Computed values

Zn substituting for Hf near the a-HfO$_{2}$/a-InGa$_{3}$Zn$_{2}$O$_{8}$ interface (1.3 Å into the amorphous HfO2 from interface 2, at a site bonded to 6 O) was studied in HSE06 hybrid DFT (remark: one site in one model; this method missed its lab check), where its isotropic hyperfine coupling constant A$_{iso}$ of the 17O nucleus with the most spin density, charge state 0 equals -23.0 MHz. CH$_{3}$O* on Ir(111) at an EtCp precoverage of 1.9 nm⁻² (1.61 nm² cell) was studied in rev-vdW-DF2 (remark: this method missed its lab check on clean surfaces; the clean surface's cell may differ in width), where its change in adsorption energy relative to the clean surface (positive = weaker binding) equals 0.00 eV. Within PBEsol on r²SCAN geometries, Mn on Al's site in NbAl3 (space group I4/mmm) (the lowest of the inequivalent sites) (remark: not checked against measurements) is found to have a dissolution energy of Mn with elemental bulk Mn and Al as reference states of 1.19 eV. An O atom (bonded to 4 Ga; 3.44 Å from the defect) at interstitial H (charge +1; as a hydroxyl; nearest metals Ga at 2.4 Å, Ga at 2.5 Å, In at 3.0 Å, Ga at 3.2 Å and Ga at 3.3 Å) in amorphous InGaO_x (In/Ga = 1/2) was studied in r2SCAN meta-GGA (remark: not checked against measurements; a learned potential made the glass; includes a lasting rearrangement of the glass; without the cell's charged background, about 0.2 eV higher per unit of positive charge; with the core hole its sign may differ), where its initial-state O 1s core-level shift (CLS) from the mean O binding energy in the defect-free film equals 0.97 eV and its initial-state O 1s core-level binding energy shift relative to the same atom in the defect-free structure equals -0.13 eV. Gallium on the silicon site complexed with interstitial lithium in alpha-quartz silica (charge +1, spin 1/2, about C1 symmetry, nucleus: Ga with 4 O at 1.74 to 1.93 Å and 1 Li at 2.63 Å, part of the defect, 1.93 Å from the atom with the most spin) was studied in r²SCAN on HSE06 geometries (remark: HSE06, which gave the structure, may spread the hole too far), where its ⁶⁹Ga quadrupole coupling constant equals -40.7 MHz and its spin density integrated over the atom's Voronoi cell equals -0.007 electrons. Within DD-PBE0 on HSE06 geometries, chlorine on the oxygen site complexed with an oxygen monovacancy in m-zirconia (charge +2, spin 1/2, on the O site with 3 Zr at a mean 2.09 Å and the O site with 3 Zr at a mean 2.09 Å, about C1 symmetry, nucleus: Cl with 4 Zr at 2.43 to 3.01 Å and 4 O at 2.70 to 2.77 Å, part of the defect, 3.88 Å from the atom with the most spin) is found to have a ³⁵Cl nuclear quadrupole coupling constant e²qQ/h of 13.5 MHz and a spin density integrated over the atom's Voronoi cell of 0.076 electrons. An O atom (bonded to 1 In and 2 Ga; 2.91 Å from the defect) at an O vacancy (charge 0; the missing O was bonded to 2 Ga and 1 Zn; nearest metals Ga at 1.6 Å, Ga at 1.9 Å, Zn at 2.6 Å, Ga at 3.0 Å and Ga at 3.1 Å) in amorphous InGaZnO_x (In/Ga/Zn molar ratio 1/2/1) was studied in HSE06 on r²SCAN geometries (remark: such values missed their lab check; a learned potential made the glass), where its ¹⁷O quadrupole coupling C_Q (eQV_zz/h) equals 4.21 MHz. A Ga atom (with a share of the trapped electrons; neighbours O at 1.85, 1.94, 2.00 and 2.08 Å; nearest metal In at 2.89 Å; 1.77 Å from the defect) at an O vacancy (charge 0; the missing O was bonded to 2 In, 1 Ga and 1 Zn; nearest metals In at 1.7 Å, Ga at 1.8 Å, Zn at 2.2 Å, In at 2.4 Å and In at 3.4 Å) in amorphous InGaZnO_x (In/Ga/Zn molar ratio 3/2/1) was studied in HSE06 ΔSCF on r²SCAN geometries (remark: not checked against measurements; a learned potential made the glass), where its Ga 2p core-level shift (CLS) from the mean Ga binding energy in the pristine film equals -0.37 eV. Ge_Mg-doped MgZnO$_{2}$ (Pmc21) at 6.25% site fraction, 1.3×10²¹ Ge/cm³ (ordered alloy, periodic array of neutral dopants, at the undoped r2SCAN lattice, no spin-orbit coupling) was studied in TASK on r²SCAN geometries (remark: not checked against measurements; the valence band edge is ill-defined), where its calculated band center of the second-lowest in-gap dopant band relative to E$_{VBM}$ equals 1.58 eV, its calculated bottom of impurity band 2 in the band gap, counted from lowest, above the valence-band edge equals 1.48 eV, its calculated top of the second-lowest impurity band in the gap above the valence band edge equals 1.60 eV, its electron occupancy of the next-to-lowest impurity band in the gap equals 100 %, its Ge weight of the second-lowest in-gap impurity band equals 31 % and its projection onto Ge's neighbours of the second-lowest in-gap impurity band equals 55 %. Within r²SCAN+rVV10//rev-vdW-DF2, the surface reaction HCOOH* → COOH* + H* over Ru(10$\bar{1}$5) at a Me-amd coverage of 2.4 per nm² (1.69 nm² cell, Me-amd: N,N'-dimethylacetamidinate) (remark: not checked against measurements) is found to have a reaction energy with each species adsorbed separately of -1.21 eV. Within r²SCAN molecular dynamics, the recoil ejection of HfF from the surface of initially clean amorphous HfO$_{2}$ in which O is replaced by 2 F, 7.5 per square nanometre (kick along the outward normal to the group HfF as a whole, which has 1 Hf-O and 5 Hf-F bonds to the surface and whose Hf lies 2.21 Å below the highest atom, 1.19 nm² cell at 0 K, one trajectory after a recoil of 15.19 eV, the departing fragment being the kicked atoms with any ligands that hung on them, less any that have broken away) (remark: may be off, as the trajectory didn't conserve energy well; a learned potential made the glass) is found to have an out-of-plane kinetic energy of the departing fragment at 142.19 fs of 4.19 eV, an out-of-plane kinetic energy of the departing fragment at 166.19 fs of 4.54 eV, an out-of-plane kinetic energy of the departing fragment at 190.19 fs of 5.04 eV, an out-of-plane kinetic energy of the departing fragment at 214.19 fs of 4.05 eV and an out-of-plane kinetic energy of the departing fragment at 241.14 fs of 2.88 eV. gaseous Ti2(iPr-amd)2Cl6 in the saturated vapor over solid Ti2(iPr-amd)2Cl6 (molecular crystal, space group P21/c, 2 formula units per primitive cell) was studied in rev-vdW-DF2 (remark: this method missed its lab check on differences between like compounds; melting and decomposition are ignored; this method overstates metal-organics' vapor pressures, on average over tenfold; this functional's sublimation energies depend on the pseudopotentials), where its mole fraction x at the 1 Torr vapor-pressure temperature equals 1.3e-09. Within ωB97M-V/SMD//B3LYP-D4, the aqueous cleavage of the Zr-O bond of ZrF$_{3}$-OSi(OH)$_{3}$ (a cluster model of a silicate of Zr) by water (3 further explicit waters, in pure water, hydrolysis) (remark: this method missed its lab check; includes the metal's uptake of water; the metal may hold too few waters; forms with a further bridge, which can be much lower, were left out) is found to have a reactant complex (RC) electronic energy relative to infinitely separated reactants of -139.2 kJ/mol, an electronic barrier to Zr–O bond scission measured from the separated reactants of -88.5 kJ/mol and a ΔE$_{el}$(separated reactants → product complex) of -109.1 kJ/mol. Within DFT (PBEsol), the band of the symmetric C-H stretch of CH3 bonded to Si (one mode per cell) at the reacting site after the step SiH3CH3(g) → SiH2CH3* + H* (at the two atoms of one dimer (bare Ge and bare Ge)) on bare Ge(001) slab with the (2×1) reconstruction (2.6 nm² cell) (remark: not checked against measurements; the product may have lower forms) is found to have an IR intensity per cell from the dynamic dipole normal to the surface of 0.0 km/mol. the gas-phase dissociative ionization e⁻ + ZrH(vinyl)3 → Zr(vinyl)3 + H⁺ + 2 e⁻ was studied in B2GP-PLYP-D3(BJ)//ωB97X-D3(BJ) (remark: not checked against measurements), where its thermochemical threshold at 0 K equals 16.55 eV. Within PBEsol on HSE06 geometries, an N vacancy (charge +1; 3.4 Å into the amorphous Si3N4 from the interface at the Ga face (0001) of GaN; nearest its centre are Si at 1.6 Å, Si at 1.6 Å and Si at 2.2 Å) in a stack of polar-oriented GaN with Si$_{3}$N$_{4}$ overlayers (remark: atoms' shifts narrowly missed their lab check; one small model of the interface) is found to have a defect-induced initial-state Si 2p core-level shift for one atom 3.3 Å from the defect center of 0.52 eV and a defect-induced initial-state Si 2p core-level shift for one atom 3.4 Å from the defect center of 0.49 eV. Within r2SCAN meta-GGA, the recoil ejection of Al from the surface of O/Al(111) at a coverage of 1.2 atoms/nm² (kick along the outward normal to the Al atom, which has 9 Al-Al and 1 Al-O bonds to the surface and lies 0.76 Å below the highest atom, 0.83 nm² cell at 0 K) is found to have a mean Al-Al anchoring bond length, pre-kick of 2.86 Å, an Al–O bond length to the surface before the recoil of 1.84 Å, a pre-kick Bader charge of the kicked Al of 0.69 e, an average QTAIM charge of the Al atoms directly bonded to it before the impulse of 0.13 e and an average QTAIM charge of the O atoms directly bonded to it before the impulse of -1.77 e. Within harmonic transition-state theory on rev-vdW-DF2, the reaction AlH3(N(CH3)3)* → AlH2(N(CH3)3)* + H* on Al/Ir-terminated IrAl(110) precovered with 2.9 CH2CHCH2 per nm² (1.02 nm² cell) (remark: this method missed its lab check on clean surfaces' barriers; only an estimate, as no saddle converged; may be too fast, as any rise to the separated fragments isn't counted) is found to have a log10 of the reactive uptake coefficient at 300 °C, excluding site blocking by the layer of 0.0. An O atom (bonded to 4 Hf at 2.08 to 2.27 Å; 2.6 Å from the defect's centre; 2.5 Å into the monoclinic HfO2 from the interface) at an O vacancy (charge +2; 3.4 Å into the monoclinic HfO2 from the interface) in a stack of monoclinic HfO2(001) on amorphous SiO2 was studied in PBEsol ΔSCF on HSE06 geometries (remark: atoms' shifts narrowly missed their lab check; one small model of the interface; atoms move off their sites; the defect has rebonded away from its first site), where its change in the same atom's O 1s binding energy on introducing the defect equals 0.49 eV, its O 1s initial-state shift referenced to the same atom without the defect equals 0.50 eV and its final-state (screening) contribution to the O 1s binding energy shift relative to the same atom in the defect-free structure equals -0.01 eV. An ordered monolayer of the phosphonic acid C11H25O4P (R-PO(OH)2 → RPO3H* + ½ H2, R = 11-hydroxyundecyl) on pristine Ni(111) (3.85 molecules per nm², 1 per cell) was studied in rev-vdW-DF2 (remark: not checked against measurements), where its monolayer formation energy per molecule from the uncoated substrate and the vapor (negative values favorable) equals -2.29 eV, its area-normalized reaction energy with respect to the uncoated substrate and the vapor (negative values favorable) equals -8.8 eV/nm² and its bare-surface work function Φ$_{0}$ equals 5.37 eV. Within HSE06 on r²SCAN geometries, an O atom (bonded to 1 In and 2 Ga; 3.94 Å from the defect) at interstitial H (charge +1; as a hydroxyl; nearest metals Zn at 2.4 Å, Ga at 2.5 Å, Ga at 2.5 Å, In at 2.7 Å and In at 2.8 Å) in amorphous In-Ga-Zn oxide (In:Ga:Zn = 1:4:1) (remark: such values missed their lab check; a learned potential made the glass) is found to have a ¹⁷O quadrupole coupling C_Q (eQV_zz/h) of 6.46 MHz. Within G0W0@ωB97X-D3(BJ)//ωB97X-D3(BJ), gaseous Fe(C4H6)(CO)2 (name: (butadiene)dicarbonyliron) (remark: not checked against measurements; a ground state's spin is unsure) is found to have a binding energy of occupied level 13, counted from the highest, with levels of like energy grouped of 13.1 eV, a binding energy of occupied level 14, counted from the highest, with levels of like energy grouped of 14.2 eV, a binding energy of occupied level 15, counted from the highest, with levels of like energy grouped of 14.2 eV, a binding energy of occupied level 16, counted from the highest, with levels of like energy grouped of 14.6 eV, a binding energy of occupied level 17, counted from the highest, with levels of like energy grouped of 14.8 eV and a binding energy of occupied level 18, counted from the highest, with levels of like energy grouped of 15.0 eV. Substitutional boron complexed with a carbon interstitial in diamond (carbon) (charge 0, spin 1/2, about Cs symmetry, nucleus: C with 4 C at 1.35 to 1.54 Å, 1.35 Å from the atom with the most spin) was studied in HSE06 hybrid DFT, where its ¹³C isotropic hyperfine parameter a$_{iso}$ equals -24.9 MHz, its dipolar ¹³C hyperfine coupling constant T (A∥ = a$_{iso}$ + 2T) equals 2.09 MHz, its spin density integrated over the atom's Voronoi cell equals 0.000 electrons, its s contribution to the site's PAW-sphere spin magnetisation equals -0.004 electrons and its p-projected spin magnetization within the atom's PAW sphere equals -0.018 electrons. Within HISS, carbon on the oxygen site complexed with interstitial hydrogen in monoclinic gallium oxide (on the O site with 3 Ga neighbours at a mean 1.91 Å, net spin 0 μB at charge +1 and 1 μB at charge 0, in a metastable form at charge +1) (remark: a lower electronic state was found; one charge is never the lowest (negative U); such values missed their lab check) is found to have a Franck–Condon shift d$_{FC}$ in charge state +1, from the geometry of charge state 0 of 2.84 eV.